DFT results

HfPd₅Pt₆ (space group P2/m) by r2SCAN meta-GGA => bare plasma frequency ωpl 4.70 eV, RMS Fermi velocity 3.31 ×10⁵ m/s, ρλ 8.73 ×10⁻¹⁶ Ω m², ωp,min 4.12 eV, largest principal value of ωp 5.24 eV, ρ × λ (best axis) 7.43 ×10⁻¹⁶ Ω m²
C₆H₁₄ClNO₃Zn (space group P1̄) by r2SCAN+rVV10 => electron effective mass along an axis tilted 20 degrees from [011] 1.0 m₀, electron effective mass along an axis tilted 22 degrees from [011̄] 1.4 m₀, electron effective mass m* parallel to the reciprocal axis a* 10 m₀
CsNaAl₂Br₈ (space group R3̄) by r2SCAN+rVV10 => average Bader volume of Cs 38.8 Å3, average Bader volume of Na 9.8 Å3, average Bader volume of Al 5.3 Å3, average Bader volume of Br 40.9 Å3
Y₃Ru₂Sn (space group P4/mmm) by r2SCAN meta-GGA => number of electrons in occupied 5p states per Sn atom 2.8, occupied Sn 5p band center relative to the Fermi level -2.61 eV
Sc₃CuAl₃Si₂ (space group P6̄2m) by r2SCAN meta-GGA => maximum ρλ over the transport axes 29.6 ×10⁻¹⁶ Ω m²
Pd3AuO6 (space group Cmmm) by r2SCAN meta-GGA => reflection dip wavelength λ_dip 480 nm, R at the reflectance dip 41 %
La₂Zn₃Ge (space group Pmm2) by r2SCAN meta-GGA => magnetisation μ0M 0.078 T, Fermi-level spin polarization -3 %
Cs2Cd2O3 (space group P21/c) by r2SCAN meta-GGA => me* 0.24 m₀
CoFeRhO₄ (space group P4₁22) by r2SCAN+U => average Bader volume of Co 11.3 Å3, average Bader volume of Fe 7.5 Å3, average Bader volume of Rh 11.7 Å3, average Bader volume of O 11.4 Å3
BaCaMo₂O₈ (space group I4̄m2) by r2SCAN shifted to the HSE06 gap => refractive index extrapolated to infinite wavelength 1.88, ε∞ 3.54, refractive index at 589 nm 1.92, birefringence in the long-wavelength limit 0.103, 589 nm birefringence 0.110, V-number 32
BaRh₂Ga (space group R3̄m) by r2SCAN meta-GGA => nearest-neighbour Rh–Ga distance 2.57 Å, nearest-neighbour Ba–Rh distance 3.00 Å
orthorhombic lutetium tungstate by r2SCAN meta-GGA => conduction-band effective mass along b 1.2 m₀, electron effective mass along [001] 1.2 m₀, me* along a 17 m₀
Rb₂MgMnH₆ (space group P3̄m1) by HSE06 hybrid DFT => calculated smallest direct band-gap energy Eg,dir 2.73 eV
Y₆RhPd₂ (space group Immm) by r2SCAN meta-GGA => Bader partial charge averaged over Y sites 1.15 e, Bader partial charge averaged over Rh sites -2.90 e, Bader partial charge averaged over Pd sites -1.99 e
Fr₃RhH₆ (space group Fm3̄m) by r2SCAN meta-GGA => formation energy -0.3 eV/atom
CaRhPd₂B (space group P4/mmm) by r2SCAN meta-GGA => imaginary part of the interband dielectric function at 0.5 eV 12, imaginary part of the interband dielectric function at 0.75 eV 18, imaginary part of the interband dielectric function at 1 eV 27, imaginary part of the interband dielectric function at 1.25 eV 35, imaginary part of the interband dielectric function at 1.5 eV 33, imaginary part of the interband dielectric function at 2 eV 29